At the r²SCAN+rVV10 level, P$_{2}$S$_{6}$Ti (R3, no. 146) shows a conduction-band effective mass of 3.10 m0. According to r2SCAN, Y6NSe3S2 (C2/m) has a modulus of the sulfur nuclear quadrupole coupling e²Qq/h of 1.66 MHz and a highest NQR transition frequency for S of 0.832 MHz. At the r2SCAN level, Co$_{4}$Ga$_{3}$Mn (Pmmm, no. 47) shows a Mn 3d projected DOS at the Fermi level (states/eV per Mn atom) of 0.33, a Co 3d projected DOS at the Fermi level (states/eV per Co atom) of 0.44, a Ga 4s projected DOS at the Fermi level (states/eV per Ga atom) of 0.015 and a Ga 4p projected DOS at the Fermi level (states/eV per Ga atom) of 0.12. At the r2SCAN level, CeCo₄B₄ (P4₂/nmc, No. 137) shows a bare conduction-electron plasma energy E$_{p}$ of 2.10 eV, a lowest unscreened intraband plasma energy over electric-field directions of 1.60 eV, a lowest volume plasmon energy E$_{p}$ of 17.81 eV, a solar absorptance α$_{s}$ (opaque) of 43 %, a visible light transmittance of a 10 nm film of 19 % and a hyperbolic bandwidth of 0.00 eV.